DFT results

DFT-PBEsol run on Mg5ZnSe3Te3 (space group P3m1) finished: electron effective mass m* = 0.17 m_e
DFT (LDA) run on SnAu3Sr4 (space group #25) finished: electronic DOS in a window of about ±0.2 eV centered on the Fermi energy = 0.664 states/eV per atom
DFT-HSE06 run on Ni2SSe (space group Cmmm) (remark: doubtful) finished: calculated band gap = 0.9 eV
DFT-PBEsol run on MgCo2Pb (space group P4/mmm) finished: elastic stiffness coefficient c13 = 107.7 GPa, elastic stiffness coefficient c33 = 176.0 GPa, elastic stiffness coefficient c44 = 78.48 GPa, Voigt-Reuss-Hill Poisson ratio ν_VRH = 0.288, polycrystalline P-wave velocity = 4.614 km/s, isotropic aggregate V_S = 2.515 km/s